DFT results

| formula | case | theory | remark | result |
|---|---|---|---|---|
| reaction Mo(HN(CH3)2)(N(CH3)2)2N* → Mo(N(CH3)2)2N* + HN(CH3)2* on Mo/N-terminated β-Mo2N(001) | - | harmonic transition-state theory on optB88-vdW//rev-vdW-DF2 | the same calculation in rev-vdW-DF2 missed its lab check on barriers; only an estimate, as no saddle converged | log10(k<sub>f</sub>/s⁻¹) at 200 °C 0.8; log10(k<sub>f</sub>/s⁻¹) at 300 °C 3.2; log10(k<sub>f</sub>/s⁻¹) at 400 °C 4.9; log10 of the reverse reaction rate per site in s⁻¹ at unit coverages and 300 °C -0.9 |
| the reaction SiF3* → SiF2* + F* on Si-terminated tetragonal MoSi2(112) | - | harmonic transition-state theory on r2SCAN+rVV10//rev-vdW-DF2 | the same calculation in rev-vdW-DF2 missed its lab check on barriers | log10(k<sub>f</sub>/s⁻¹) at 200 °C 7.9; log10(k<sub>f</sub>/s⁻¹) at 300 °C 8.7; log10(k<sub>f</sub>/s⁻¹) at 400 °C 9.2; log10 of the reverse reaction rate per site in s⁻¹ at unit coverages and 300 °C 8.6 |
| CCHCC* dissociation into CHC* and C2* on Mo(110) | - | harmonic transition-state theory on RPBE//rev-vdW-DF2 | - | log10(k<sub>f</sub>/s⁻¹) at 200 °C 9.2; log10(k<sub>f</sub>/s⁻¹) at 300 °C 9.8; log10(k<sub>f</sub>/s⁻¹) at 400 °C 10.3; log10 of the reverse reaction rate per site in s⁻¹ at unit coverages and 300 °C 0.9 |
| surface decomposition of NH<sub>3</sub>* to NH<sub>2</sub>* + H* on the Si termination of TaSi<sub>2</sub>(10-12) | - | harmonic transition-state theory on r2SCAN+rVV10//rev-vdW-DF2 | the same calculation in rev-vdW-DF2 missed its lab check on barriers | log10(k<sub>f</sub>/s⁻¹) at 200 °C 3.8; log10(k<sub>f</sub>/s⁻¹) at 300 °C 5.3; log10(k<sub>f</sub>/s⁻¹) at 400 °C 6.5; log10 of the reverse reaction rate per site in s⁻¹ at unit coverages and 300 °C -2.5; log10 of the reactive sticking probability at 300 °C -2.9 |
| Si(CH<sub>3</sub>)<sub>3</sub>* dissociation into Si(CH<sub>3</sub>)<sub>2</sub>* and CH<sub>3</sub>* on the Al-terminated θ-CuAl<sub>2</sub>(001) surface | - | harmonic transition-state theory on RPBE//rev-vdW-DF2 | - | log10(k<sub>f</sub>/s⁻¹) at 200 °C 1.4; log10(k<sub>f</sub>/s⁻¹) at 300 °C 3.3; log10(k<sub>f</sub>/s⁻¹) at 400 °C 4.7; log10 of the reverse reaction rate per site in s⁻¹ at unit coverages and 300 °C 2.1 |
| surface reaction CHNH_ads → HCN_ads + H_ads on single-crystal Ru(0001) | - | harmonic transition-state theory on r2SCAN+rVV10//rev-vdW-DF2 | the same calculation in rev-vdW-DF2 missed its lab check on barriers | log10(k<sub>f</sub>/s⁻¹) at 200 °C 1.3; log10(k<sub>f</sub>/s⁻¹) at 300 °C 3.4; log10(k<sub>f</sub>/s⁻¹) at 400 °C 5.0; log10 of the reverse reaction rate per site in s⁻¹ at unit coverages and 300 °C 0.5 |
| the reaction Si3H8* → SiH3SiHSiH3* + H* on Si-terminated C54-TiSi2(111) precovered with 8.8 Si per nm² | 1.36 nm² cell | harmonic transition-state theory on r2SCAN+rVV10//rev-vdW-DF2 | the same calculation in rev-vdW-DF2 missed its lab check on clean surfaces' barriers | log10(k<sub>f</sub>/s⁻¹) at 200 °C 4.2; log10(k<sub>f</sub>/s⁻¹) at 300 °C 5.5; log10(k<sub>f</sub>/s⁻¹) at 400 °C 6.5; log10 of the reverse reaction rate per site in s⁻¹ at unit coverages and 300 °C -1.8; log10 of the reactive sticking probability at 300 °C -7.2 |
| elementary step *HBr → *Br + *H on the Al-terminated (110) surface of Al<sub>3</sub>Ti | - | harmonic transition-state theory on rev-vdW-DF2 | this method missed its lab check on barriers | log10(k<sub>f</sub>/s⁻¹) at 200 °C 12.2; log10(k<sub>f</sub>/s⁻¹) at 300 °C 12.2; log10(k<sub>f</sub>/s⁻¹) at 400 °C 12.2; log10 of the reverse reaction rate per site in s⁻¹ at unit coverages and 300 °C 1.0; log10 of the reactive sticking probability at 300 °C -0.2 |